Simulation summary

When V3Co (space group Pm-3n) (+2% biaxial strain in the (110) plane, other dimensions held) is calculated with HSE06, the computed E_gap is 0.00 eV.